First-principles data

[r2SCAN] Pd21Rh3Y8 in No. 225: formation energy = -0.81 eV/atom
[r2SCAN] S18Sc17Se18Sn in No. 1: magnetic moment = 0.00 μB/atom
[r2SCAN] CaIn2Pt in No. 63, (170) surface plane: surface energy = 0.88 J/m2
[r2SCAN+rVV10] Se9Ta7Te4 in No. 1: density = 9.08 g/cm³, energy above competing phases = 15 meV/atom, cohesive energy = 5.39 eV/atom, states at Fermi level = 0.24 per eV per atom
[HSE06] tetragonal perovskite O3SnTi in No. 99: theoretical least direct gap = 3.32 eV
[rev-vdW-DF2] Hf2Te3 in No. 119: density = 8.22 g/cm³, states at Fermi level = 0.752 per eV per atom
[r2SCAN] Fe3Ni4 in No. 139: density = 8.53 g/cm³, energy above competing phases = 84 meV/atom, cohesive energy = 4.69 eV/atom, states at Fermi level = 0.75 per eV per atom
[r2SCAN] H6K3Y in No. 14: formation energy = -0.36 eV/atom
[r2SCAN] Be2N4SiSn in No. 7: density = 4.77 g/cm³, energy above competing phases = 50 meV/atom, cohesive energy = 5.22 eV/atom
[r2SCAN+rVV10] CoNdSi in No. 129 (remark: 4f moments left out): largest atomic moment = 0.86 μB, magnetisation = 0.00 T, size of the spin polarisation at Fermi level = 0.00 %, lead of parallel spins over the best other order = -10 meV per magnetic atom
[HSE06 without dispersion (on r2SCAN+U+rVV10's structures)] CdCu5H4O24Si8 in No. 2, scheme: MBD-FI, parts: layers: exfoliation energy in HSE06 without a dispersion term = -2.9 meV/Å²
[r2SCAN] Cu2Ni3Sc in No. 160, (01-15) surface plane, spin-restricted: surface energy = 2.06 J/m2